First-principles data

| Compound | Symmetry | System | Functional | AMSET peak σS² along the most favourable axis divided by σS² along the least favourable axis at equal n-type doping and 900 K | zT_max (n-type, 900 K, assumed κ$_{lat}$) | Electron DP constant [eV] | Electronic contribution to the dielectric constant as entered in AMSET | Total (electronic + ionic) dielectric constant passed to AMSET | Effective PO phonon energy ħω_PO [meV] |
|---|---|---|---|---|---|---|---|---|---|
| La2MgPtO6 | P21/c | temperature: 900, carriers: electrons, doping: 19 | DFT (r2SCAN) | 1.7 | 0.18 | 4.3 | 5.0 | 18.9 | 50 |
| tetragonal Ag$_{2}$MgGeTe$_{4}$ | No. 82 | temperature: 900, carriers: electrons, doping: 19 | DFT (r2SCAN) | 2.1 | 0.77 | 3.2 | 9.8 | 11.8 | 21 |